orthorhombic chromium monoboride (CrB) (Pnma) by DFT-PBE => density of states within about 0.2 eV of the Fermi level 0.820 states/eV per atom
magnesium diiodide (MgI2), freestanding sheet by DFT-PBEsol => mean distance to the nearest neighbour 2.910 Å, height between the outermost atoms 3.340 Å, lattice constant a 4.129 Å, mean distance from the Mg site to its 6 nearest neighbours 2.910 Å
rhombohedral MoV3O6 (R3) by AM05 => density of states within about 0.2 eV of the Fermi level 0.341 states/eV per atom, spin polarisation near the Fermi level 52.35 %, largest spin moment on one atom 1.270 μB
monoclinic ordered Sn0.25Ge0.5Si0.25O2 (C2) by HSE06@PBE => calculated smallest direct gap 4.619 eV